First-principles data

third transition state in the aqueous cleavage of the Ge-H bond of GeH(GeH3)(OH)-H (a cluster model of germanium) by OH⁻, 3 further explicit waters, etchant at 1 mol/L, associative path; at this point: H transfer
functional: B3LYP-D4/C-PCM
Ge(central)–H(leaving) bond length: 3.353 Å
absolute value of the imaginary frequency: 1378 1/cm

the transition state in the aqueous cleavage of the Ge-H bond of GeH(SiH3)2-H (a cluster model of SiGe) by water, 3 further explicit waters, in pure water, direct path with no adduct; at this point: Ge-O forms, Ge-H breaks and 4 H transfers
functional: B3LYP-D4/C-PCM
Ge(central)–H(leaving) bond length: 1.812 Å
absolute value of the imaginary frequency: 259 1/cm
incipient Ge–O bond length: 2.097 Å
entering group–reaction centre–leaving group angle: 172 °

transition state in the aqueous oxidation of the Ge-H bond of GeH(GeH3)2-H (a cluster model of germanium) by H2O2 with HF, 3 further explicit waters, etchant at 1 mol/L, its parts already together, one-step oxidation; at this point: Ge-O forms, H-O forms, Ge-H breaks, O-O breaks and H transfer
functional: B3LYP-D4/C-PCM
Ge(central)–H(leaving) bond length: 1.645 Å
absolute value of the imaginary frequency: 968 1/cm
incipient Ge–O bond length: 2.984 Å
entering group–reaction centre–leaving group angle: 10 °

transition state in the aqueous oxidation of the Ge-H bond of GeH(GeH3)2-H (a cluster model of germanium) by HO2⁻, 4 further explicit waters, etchant at 1 mol/L, one-step oxidation; at this point: Ge-O forms, H-O forms, Ge-H breaks and O-O breaks
functional: B3LYP-D4/C-PCM
Ge(central)–H(leaving) bond length: 1.663 Å
absolute value of the imaginary frequency: 746 1/cm
incipient Ge–O bond length: 2.886 Å
entering group–reaction centre–leaving group angle: 9 °

gaseous GeH2(C2H4)⁺, doublet, cation of: (ethylene)dihydridogermanium
functional: ωB97X-D3(BJ)
distance between the central Ge atom and a coordinating H atom: 1.510 Å
shortest Ge–C bond length (central atom to ligand): 2.080 Å
longest Ge–C distance from the central atom to a ligand: 2.086 Å
C2H4-Ge-H angle: 116 degrees
H-Ge-H bond angle: 127 °

gaseous GeHEt3, name: triethylgermane
functional: ωB97X-D3(BJ)
distance between the central Ge atom and a coordinating H atom: 1.550 Å
distance between the central Ge atom and a coordinating C atom: 1.958 Å
C-Ge-C bond angle: 110 °
θ(C–Ge–H): 109 °

gaseous GeHMe3, name: trimethylgermane
functional: ωB97X-D3(BJ)
distance between the central Ge atom and a coordinating H atom: 1.547 Å
distance between the central Ge atom and a coordinating C atom: 1.953 Å
C-Ge-C bond angle: 110 °
θ(C–Ge–H): 109 °

aqueous Ge(GeH3)3-H, before any attack on the bond shown by the dash
functional: B3LYP-D4/C-PCM
Ge(central)–H(leaving) bond length: 1.548 Å